According to RS-DDH, WMo2STe3Se2 (Cm) (+3% biaxial strain in the (001) plane) has a calculated band gap of 0.86 eV. Experiment gives unstrained Fe (Im-3m) a band gap of 0 eV (a metal, no gap). At the HSE level, hcp Fe (P63/mmc) (+2.25% shear strain between [0001] and [1-100]) shows a calculated band gap of 0.00 eV. According to DD-RSH-CAM, LuCuO2 (R-3m) has a calculated band gap of 4.81 eV. At the HISS level, ordered Sr1.75Ca0.25As (R3m) shows a calculated band gap of 0.00 eV. According to PBE0, CsAcSe2 (P6_3/mmc) ((11-20) biaxial strain, ε = -0.8%) has a calculated band gap of 3.98 eV. According to vdW-DF, YSc2InN4 (I4/mmm) has a calculated band gap of 0.76 eV. According to GGA-PBEsol, ordered BeCd0.5Zn1.5Se3 (P3m1) has a calculated band gap of 1.31 eV. According to HSE, V3Mo3Al2C4 (P3m1) has a calculated band gap of 0.00 eV.